DFT (PBEsol) predicts that ordered Ta₀.₅Nb₀.₅As₀.₅P₀.₅ (Imm2) ((100) biaxial strain, ε = -1.6%) has an E_strained − E_unstrained of 8.793 meV per atom and an average of the two in-plane principal stresses (tension taken as positive) of -5.298 GPa.

DFT (r2SCAN) predicts that InSc₄YN₆ (Amm2) ((001) biaxial strain, ε = -1.2%) has an E_strained − E_unstrained of 2.925 meV per atom and an average of the two in-plane principal stresses (tension taken as positive) of -2.621 GPa.